Compound & Symmetry & Theory & Result \\
\hline
BaMg$_{3}$(P$_{2}$O$_{7}$)$_{2}$ & P2$_{1}$/c & r2SCAN shifted to the HSE06 gap & refractive index at 589 nm for light polarized at 42° to a 1.62; refractive index n along [010] at λ = 589 nm 1.62; RI at 589 nm (19° from the c axis) 1.64 \\
Na$_{3}$PbIn$_{3}$Br$_{8}$ & R$\bar{3}$m & r2SCAN+rVV10 shifted to the HSE06 gap & refractive index at 589 nm (E ⊥ c) 2.13; real part of the refractive index for E ∥ c at 589 nm 2.17 \\